Simulation summary

According to rev-vdW-DF2, atomic H adsorbed on Al-terminated Al3Ti(110) precovered with 11.4 Cl per nm² (1.4 nm² cell) (remark: the surface itself rearranges; the layer rearranges into a lower form than its reference; an adsorbed state may be short-lived; the layer has a lower arrangement that the search missed; may include a further rebuilding of the surface) has a shortest H–Al bond length between adsorbate and surface of 1.80 Å and a shortest H–Ti bond length between adsorbate and surface of 1.88 Å.

At the r2SCAN with half a core hole level, an O atom (of a hydroxyl; neighbours In at 2.09 Å (which has 5 O), In at 2.19 Å (6 O); H at 0.985 Å; 0.98 Å from the defect) at interstitial H (charge +1; as a hydroxyl; nearest metals In at 2.5 Å, In at 2.7 Å, In at 2.7 Å, In at 2.9 Å and Ga at 2.9 Å) in amorphous mixed oxide of indium, gallium and zinc in the atomic proportions 3:2:1 (remark: such values missed their lab check; a learned potential made the glass) shows an oxygen K-edge absorption threshold shift ΔE relative to the same atom in the absence of the defect of 2.10 eV and a change in oxygen K-edge X-ray absorption centroid energy from that of the same atom without the defect of 1.00 eV.

At the r2SCAN ΔSCF on r2SCAN+rVV10 geometries level, a Sb atom (in C5H14OSbSeSi; bonded to O and Se, and to O of the surface) of the adsorbed product of the step O-Sb(OEt)2* + Se(SiMe3)2 → O-Sb(OEt)(Se(SiMe3))* + SiMe3(OEt) (earlier: Sb(OEt)3 binds at O-H and loses OEt as EtOH) on α-cristobalite SiO2(101) with 4.9 single silanols per nm² (coverage 0.61 per nm²) (remark: its lab check passed, but had no case like this; its calibration, in a metal, may not carry over; the product may have lower forms; less sure, as electrons probably drifted into a level that the hole pulls down) shows an EB(Sb 3d5/2) (adsorbate-free surface E_vac = 0, calibrated to one experimental line) of 535.87 eV.

According to rev-vdW-DF2, dissociation of Zn(Me-amd)(C2H5)* into Zn(C2H5)* and Me-amd* on Ni(111) (Me-amd: N,N'-dimethylacetamidinate) (remark: this method puts whole depositions too far uphill) has a reaction energy at infinite separation of the adsorbed species of -0.31 eV.

According to HSE06 ΔSCF on r2SCAN+rVV10 geometries, a Si atom (bonded to 2 H and 2 Cl, and to 2 N of the surface) of intact adsorbed SiH2Cl2 on AlN(10-10) with coadsorbed NH2 and H, one on each first-layer Al and N atom, respectively (surface coverage 1.08 nm⁻²) (remark: its lab check passed, but had no case like this; partly dissociated, with a bond stretched by over 18%) has an EB(Si 2p3/2) (adsorbate-free surface E_vac = 0, calibrated to one experimental line) of 105.27 eV.

According to PBEsol on HSE06 geometries, the (C_O + Si_Hf) complex in ferroelectric orthorhombic HfO2 (charge +1, spin 1/2, on the O site with 4 Hf at a mean 2.18 Å, about C1 symmetry, nucleus: Hf with 6 O at 1.99 to 2.28 Å and 1 C at 2.35 Å, 2.35 Å from the atom with the most spin) (remark: the electron may be partly the host's own; the isotropic part lacks core polarization) has an isotropic hyperfine coupling constant of ¹⁷⁷Hf of -8.07 MHz and a dipolar ¹⁷⁷Hf hyperfine coupling constant T (A∥ = a_iso + 2T) of -0.61 MHz.

According to optB88-vdW//rev-vdW-DF2, the reaction SiCl* + H* → HCl* + Si* on Si-terminated tetragonal MoSi2(112) precovered with 14.5 O per nm² (1.24 nm² cell) (remark: not checked against measurements; the surface itself rearranges; the layer rearranges into a higher form than its reference, and a lower one may exist; the layer has a lower arrangement that the search missed; may include a further rebuilding of the surface) has a reaction energy at infinite separation of the adsorbed species of 1.96 eV.

According to RPBE on rescaled r2SCAN geometries, interstitial B in ZrC (Fm-3m) (most stable site, B next to 3 C and 1 Zr, B taken from B2H6 with release of H2) (remark: not checked against measurements) has an E_sol (no ZPE) of 2.53 eV and a zero-point-corrected dissolution energy (zero-point term from r²SCAN) of 2.23 eV.

According to LAK on r2SCAN geometries, a Ga atom (with a share of the trapped electrons; neighbours O at 1.92, 2.02 and 2.03 Å; nearest metal Zn at 2.49 Å; 3.87 Å from the defect) at an O vacancy holding one H (charge -1; as H on metal; the missing O was bonded to 2 Ga and 1 Zn; nearest metals Ga at 1.7 Å, Zn at 2.0 Å, Ga at 2.5 Å, Zn at 3.0 Å and Ga at 3.1 Å) in Ga-Zn-O in the amorphous phase (Ga:Zn at. ratio 2:1) (remark: such values missed their lab check; a learned potential made the glass; metals trap two of the electrons) has a ⁷¹Ga QCC (C_Q) of -33.1 MHz and an electric field gradient asymmetry parameter of 0.51.

At the rev-vdW-DF2 on r2SCAN+rVV10 geometries level, the reaction Si-C + H2S → Si-SH + H-C of one molecule with one Si-C bond in organosilicate glass (SiCOH) with 25% of its bridges as Si-CH2-Si (Si32C16O48H32 model) (lowest identified by screening such bonds) (remark: barely checked against measurements; the glass is a bond-switching model; probably about 0.2 eV too low, to judge by coupled cluster on molecules) shows a transition-state energy relative to the gas-phase molecule and pristine glass of 1.74 eV.

At the r²SCAN level, a Ga atom (bonded to 4 O; 3.05 Å from the defect) at an O vacancy (charge 0; the missing O was bonded to 1 Ga and 3 Zn; nearest metals Zn at 1.5 Å, Ga at 2.2 Å, Zn at 2.4 Å, Zn at 2.6 Å and Ga at 3.1 Å) in amorphous mixed oxide of indium, gallium and zinc in the atomic proportions 1:3:6 (remark: not checked against measurements; a learned potential made the glass; it may ionize in a larger cell; with the core hole its sign may differ) shows a Ga 1s XPS binding energy shift (initial-state approximation) referenced to the mean of all Ga sites in the defect-free film of 0.30 eV and an initial-state gallium 1s core-electron binding energy minus that of the same atom without the defect of -0.12 eV.

According to HSE06, the (Ta_Zr + Y_Zr) complex in monoclinic ZrO2 (P2_1/c) (charge -1, spin 1/2, about C1 symmetry, nucleus: Zr with 7 O at 2.01 to 2.31 Å, 3.93 Å from the atom with the most spin) (remark: not checked against measurements) has a ⁹¹Zr quadrupole coupling constant CQ of -28.1 MHz and an asymmetry parameter η of 0.43.

According to r²SCAN, Al2Pt (Fm-3m) (fluorite structure, uniaxial tension along [210], all other stress components relaxed) (remark: past the first instability in r2SCAN) has an elastic strain energy per atom under a tensile strain of 25% of 320.7 meV/atom, an elastic strain energy per atom under a tensile strain of 27.5% of 379.9 meV/atom, an elastic strain energy per atom under a tensile strain of 30% of 441.2 meV/atom, an elastic strain energy per atom under a tensile strain of 32.5% of 503.4 meV/atom, an elastic strain energy per atom under a tensile strain of 35% of 565.4 meV/atom and an elastic strain energy per atom under a tensile strain of 37.5% of 625.3 meV/atom.

According to RPBE//r2SCAN+rVV10, the reaction S-H* + SiMe3(NMe2) → S-SiMe3* + HNMe2 (first ligand exchange) on zinc-blende ZnS(110) with 1 ML of H2S (one per surface Zn), one third dissociated to SH + H (lateral cell area of 1.22 nm²) (remark: not checked against measurements; a more strongly bound state lies off this path; the reference surface relaxed to a lower form) has an adsorption energy of the reactant before it reacts (negative values mean binding) of 0.33 eV.

At the PBE0-D3(BJ)/SMD//B3LYP-D4 with 12 explicit outer waters level, the formation of [TaOF2(OH)3]²⁻(aq) and H⁺(aq) from [TaOF2(OH)2(H2O)]⁻(aq) (remark: the same calculation in ωB97M-V/SMD missed its lab check; the method's mean absolute error on like measurements is 2.2 log units) shows an ionisation constant pKa at 25 °C of 8.1.

At the DD-PBE0 on HSE06 geometries level, the (La_Zr + Ti_Hf) complex in ZrHfO4 (Pc) (polar orthorhombic phase, Hf and Zr in alternate (001) planes, charge -2, spin 1/2, about C1 symmetry, nucleus: Hf with 7 O at 2.04 to 2.23 Å, 3.49 Å from the atom with the most spin) shows a site spin magnetisation (Voronoi-cell integration) of 0.001 electrons.

At the rev-vdW-DF2 level, CH3I(ads) → CH3(ads) + I(ads) on C54-TiSi2(131) (Si/Ti termination, a < b < c) (remark: this method missed its lab check) shows a forward barrier Ea,fwd, referenced to the adsorbed reactant of 0.35 eV and an energy of the activated complex relative to the reactant in the gas phase of -0.74 eV.

According to r2SCAN+rVV10, the etch step (*Ge)2(*GeH)Ge• + HF(g) → (*Ge)2(*GeH)GeF + H(g) (the dangling bond taking F from HF) on (2×1) Ge(100) with one hydrogen atom chemisorbed on each atom of the surface dimers (1.28 nm² slab model) (remark: not checked against measurements) has a reaction energy from separated reactants to separated products of 1.11 eV.

According to PBEsol, antisite disorder in AlZr (Cmcm) (degree of long-range order η = 0.00, 1 for perfect order, 0 for a random alloy) (remark: the lattice partly rebuilt itself on relaxing; a cell changed shape, which a film might not allow) has a typical nearest-neighbor distance d(Al–Al) of 2.66 Å, a typical interatomic distance from aluminum to the closest zirconium atom of 2.83 Å and a typical nearest-neighbor distance d(Zr–Zr) of 2.97 Å.

According to r2SCAN molecular dynamics, one impact of a neutral 25 eV Ar atom on unterminated amorphous Al2O3 (perpendicular incidence, aimed at a spot 0.1 Å from the uppermost Al, trajectory missing an Al 0.5 Å below the top by 0.10 Å and an O at the top by 1.69 Å, substrate temperature 0 K, depths below the highest host atom, negative above it) (remark: one trajectory, not a mean; a learned potential made the glass) has a kinetic energy of the target slab 56 fs into the simulation of 12.61 eV, a kinetic energy of the target slab 81.4 fs into the simulation of 10.92 eV, a kinetic energy of the target slab 106.4 fs into the simulation of 9.50 eV, a kinetic energy of the target slab 131.2 fs into the simulation of 8.86 eV and a kinetic energy of the target slab 174.1 fs into the simulation of 8.95 eV.

According to r2SCAN on r2SCAN+rVV10 geometries, an N atom (bonded to 2 C and Ta, and to W of the surface; one of 3 alike) of intact adsorbed Ta(NMe2)5 on pristine tungsten (110) substrate (surface coverage 0.88 nm⁻²) (remark: partly dissociated, with a bond stretched by over 18%; at best metastable, as a reacted form is lower) has a Bader effective charge of nitrogen in the ground state of -1.27 e, a Q_Bader of N (final state, incl. core-hole charge) of -1.21 e, an adsorbate Bader electron gain in the core-hole state (overstates charge transfer) of 0.67 and a range of initial-state N 1s core-level shifts among like atoms (max − min) of 0.08 eV.

According to r2SCAN molecular dynamics, the recoil ejection of Si from the surface of (2×1) Si(100) dimer surface with OH–dimer–H units, OH consistently on the same side of the row (surface-normal outward recoil, Er = 14.11 eV, Si with 4 Si-Si bonds to the surface, 3.26 Å below the topmost atom, lateral cell 1.18 nm², 0 K, one trajectory) has a m(Si) within the atomic spheres at t = 5.57 fs of 0.00 μB, a m(Si) within the atomic spheres at t = 11.74 fs of 0.00 μB, a m(Si) within the atomic spheres at t = 17.58 fs of 0.00 μB, a m(Si) within the atomic spheres at t = 25.47 fs of 0.00 μB, a m(Si) within the atomic spheres at t = 34.33 fs of 0.18 μB and a m(Si) within the atomic spheres at t = 44.18 fs of 0.30 μB.

According to transition-state theory with Eckart tunneling on PW6B95-D3(BJ)//ωB97X-D3(BJ), the reaction of Ta(CH3O)4(OH) with H2O to form Ta(CH3O)3(OH)2 and CH3OH in the gas phase (remark: the same calculation in ωB97M-V missed its lab check on rates; overstated, as the saddle lies below the reactants) has a base-10 logarithm of the limiting high-pressure rate constant k∞ in cm³ molecule⁻¹ s⁻¹ at 100 °C of -13.4, a base-10 logarithm of the limiting high-pressure rate constant k∞ in cm³ molecule⁻¹ s⁻¹ at 200 °C of -13.5, a base-10 logarithm of the limiting high-pressure rate constant k∞ in cm³ molecule⁻¹ s⁻¹ at 300 °C of -13.5 and a base-10 logarithm of the limiting high-pressure rate constant k∞ in cm³ molecule⁻¹ s⁻¹ at 400 °C of -13.5.

At the B3LYP-D4/C-PCM with no outer waters level, aqueous [Ni(C6H5N3)2(H2O)4]²⁺ (octahedral, triplet, ligand bound by 2 ring N, protonated at ring N ×2; ligand, in any protonation state: benzotriazole) shows a d(O–H) of the most positively charged hydrogen of 0.971 Å, a zero-point energy (ZPE) of 831.1 kJ/mol and a nickel coordination number (CN) of 6.